Calculated properties

When the gas-phase dissociative electron attachment e⁻ + SnH3(NMe2) → SnH2(NMe2) + H⁻ is calculated with ωB97M-V//ωB97X-D3(BJ) (remark: not checked against measurements), the thermochemical threshold energy at 0 K is 2.24 eV.

We ran ωB97M-V//ωB97X-D3(BJ) on the gas-phase ion-pair formation e⁻ + TaF4(SMe) → TaF3(SMe)⁺ + F⁻ + e⁻ (remark: not checked against measurements) and found that its thermochemical threshold energy at 0 K is 9.58 eV.

When the gas-phase dissociative ionization e⁻ + Mo(NtBu)Br → Mo(NtBu)⁺ + Br + 2 e⁻ is calculated with B2GP-PLYP-D3(BJ)//ωB97X-D3(BJ) (remark: not checked against measurements; spin-contaminated), the thermochemical threshold energy at 0 K is 10.48 eV.

When the gas-phase dissociative electron attachment e⁻ + BMe3(NH3) → BMe2(NH3)⁻ (as loosely held pieces) + CH3 is calculated with B2GP-PLYP-D3(BJ)//ωB97X-D3(BJ) (remark: not checked against measurements), the thermochemical threshold energy at 0 K is 4.57 eV.

When the gas-phase dissociative ionization e⁻ + Rh(MeCp)(C4H6) → Rh(MeCp)⁺ + 1,3-C4H6 + 2 e⁻ (ligand: butadiene) is calculated with PBE0-D3(BJ)//ωB97X-D3(BJ) (remark: not checked against measurements), the thermochemical threshold energy at 0 K is 9.61 eV.

When dissociative electron ionisation of isolated FeBr(CO)2 (products: FeBr(CO), CO⁺, 2 e⁻) is calculated with r²SCAN-D4//ωB97X-D3(BJ) (remark: not checked against measurements; a ground state's spin is unsure), the thermochemical threshold energy at 0 K is 14.90 eV.

When the gas-phase dissociative ionization e⁻ + HfCl2(NEt2) → HfCl(NEt2)⁺ (rearranged) + Cl + 2 e⁻ is calculated with B2GP-PLYP-D3(BJ)//ωB97X-D3(BJ) (remark: not checked against measurements), the thermochemical threshold energy at 0 K is 11.26 eV.

We ran PBE0-D3(BJ)//ωB97X-D3(BJ) on the gas-phase dissociative electron attachment e⁻ + BH3 → BH2 + H⁻ (remark: not checked against measurements) and found that its thermochemical threshold energy at 0 K is 3.73 eV.

We ran CCSD(T)//ωB97X-D3(BJ) on H atom loss from gaseous ZrH3(SH) upon electron attachment, with rearrangement of the ZrH2(SH)⁻ fragment (remark: not checked against measurements) and found that its thermochemical threshold energy at 0 K is -0.24 eV.

When ion-pair production in the gas phase (e + WCl5(OH2) → H2O⁺ + WCl5⁻ + e) is calculated with PBE0-D3(BJ)//ωB97X-D3(BJ) (remark: not checked against measurements), the thermochemical threshold energy at 0 K is 9.70 eV.

We ran PBE0-D3(BJ)//ωB97X-D3(BJ) on electron-impact cracking of CH2FCF3 gas to CF3CHF⁺ + H + 2e⁻ (parent molecule: 1,1,1,2-tetrafluoroethane) and found that its thermochemical threshold energy at 0 K is 13.83 eV.

We ran r²SCAN-D4//ωB97X-D3(BJ) on the gas-phase dissociative ionization e⁻ + tBuCOOH → CH3C(CH2)(CH3)C(O)OH + H⁺ + 2 e⁻ (parent molecule: pivalic acid) and found that its thermochemical threshold energy at 0 K is 17.71 eV.